According to r2SCAN-L, Sc₂TeSe (#123) has an E_form of -1.4 eV/atom.
At the DFT (PBEsol) level, PtCu₄Ni₂ (#2) shows an E_form of 0.0 eV/atom.
According to PET-OMAD-S (machine-learned potential), Mg₂CdZnS₄ (#156) (P3m1 ordering, 30% unlike pairs) has an E_form of -1.1 eV/atom.
According to DFT (PBEsol), VPdS2 (P-6m2) has an E_form of -0.8 eV/atom.
At the N12 level, FePtNi2Si5 (Imm2) shows an E_form of -0.4 eV/atom.
At the WC level, CoCu₅Ni₂ (#139) (remark: doubtful: it includes the strain energy of another functional's geometry) shows an E_form of 0.1 eV/atom.
According to hybrid DFT (HSE06), TiBr₂Cl (#40) (remark: doubtful: it includes the strain energy of another functional's geometry) has an E_form of -1.6 eV/atom.
At the WC level, La₄SeS₄ (#12) (remark: doubtful: it includes the strain energy of another functional's geometry) shows an E_form of -2.2 eV/atom.